Within HSE06 hybrid DFT, the As_N-Ca_Ga complex in wurtzite gallium nitride (space group P63mc) (most stable geometry for each charge state) (remark: not checked against measurements) is found to have a change in defect formation energy at -1.5% volumetric strain under hydrostatic deformation, charge state 0 of 504 meV, a change in defect formation energy at +1.5% volumetric strain under hydrostatic deformation, charge state 0 of -493 meV, a ΔE_form (-2% biaxial strain, (001) plane, q = 0) of 1411 meV, a ΔE_form (+2% biaxial strain, (001) plane, q = 0) of -1347 meV, a formation enthalpy change of the defect in charge state 0 with uniaxial loading along [100] to -1% strain, preferred orientation of 231 meV and a formation enthalpy change of the defect in charge state 0 with uniaxial loading along [100] to +1% strain, preferred orientation of -238 meV.